Calculated properties

diffusion of the pair of substitutional P and a vacancy on Si sites along the coincidence interface of C54 TiSi2(001) with Si-terminated 3C-SiC(111), 3 surface cells matched to 7, twisted by 10.7°, SiC under 1.6% and 1% strain, shortest axis taken as a and longest as c by RPBE (remark: the same calculation in r2SCAN missed its lab check; an idealized interface) → point-defect segregation energy from bulk TiSi2 (negative if exothermic) -1.97 eV
diffusion of the interstitial C along the coincidence interface of C54 TiSi2(001) with Ta-terminated WC-type TaN(0001), 7 surface cells matched to 19, twisted by 4.2°, TaN under -1.2% and -1.8% strain, shortest axis taken as a and longest as c by RPBE (remark: the same calculation in r2SCAN missed its lab check; an idealized interface; not relaxed in its magnetic state) → point-defect segregation energy from bulk TiSi2 (negative if exothermic) -2.14 eV